First-principles data

hydroxyl-covered monoclinic HfO₂(001) with a bridging OH density of 7.6 × 10¹⁴ cm⁻², surface Hf atom (bonded to 6 O; 1.5 Å below the adsorbate-free surface's top heavy atom) beside the adsorbed product of the step O-H* + (O)2Hf(NEtMe)2* → (O)3Hf(NEtMe)* + HNEtMe (earlier: Hf(NEtMe)4 binds at O-H and loses NEtMe as HNEtMe, then the grafted group loses NEtMe as HNEtMe to another O-H), coverage 0.95 per nm² | r2SCAN ΔSCF on r2SCAN+rVV10 geometries (remark: its lab check passed, but had no case like this; its calibration, in a metal, may not carry over; the product may have lower forms; less sure for a transition metal in a compound) | Hf 4f7/2 binding energy (referenced to the vacuum level of the adsorbate-free surface, calibrated to one measured line): 20.94 eV